[r2SCAN+rVV10] AsBiLa4Te2 (space group No. 10): interband ε2 (3 eV) = 8.2, interband ε2 (5 eV) = 9.3
[r²SCAN] Co2Si3 (space group No. 164): interband ε2 (0.5 eV) = 20, interband ε2 (0.75 eV) = 18, interband ε2 (1 eV) = 18, interband ε2 (1.25 eV) = 17, interband ε2 (1.5 eV) = 17, interband ε2 (2 eV) = 16
[r²SCAN] Au2BaGa3 (space group No. 191): interband ε2 (3 eV) = 10, interband ε2 (5 eV) = 4.8
[r2SCAN+rVV10] BiSb2Sc3 (space group No. 15): interband ε2 (3 eV) = 15, interband ε2 (5 eV) = 7.6
[r²SCAN] MgCu2Au (space group Pmmn): interband ε2 (0.5 eV) = 51, interband ε2 (0.75 eV) = 48, interband ε2 (1 eV) = 36, interband ε2 (1.25 eV) = 16, interband ε2 (1.5 eV) = 12, interband ε2 (2 eV) = 9.0
[r²SCAN] GeLaMg (space group No. 129): interband ε2 (0.5 eV) = 14, interband ε2 (0.75 eV) = 13, interband ε2 (1 eV) = 14, interband ε2 (1.25 eV) = 14, interband ε2 (1.5 eV) = 14, interband ε2 (2 eV) = 24
[r²SCAN] IrNi2 (space group No. 63): interband ε2 (0.5 eV) = 122, interband ε2 (0.75 eV) = 87, interband ε2 (1 eV) = 70, interband ε2 (1.25 eV) = 55, interband ε2 (1.5 eV) = 47, interband ε2 (2 eV) = 32
[r²SCAN] AlScSn (space group No. 63): interband ε2 (0.5 eV) = 35, interband ε2 (0.75 eV) = 41, interband ε2 (1 eV) = 34, interband ε2 (1.25 eV) = 34, interband ε2 (1.5 eV) = 30, interband ε2 (2 eV) = 21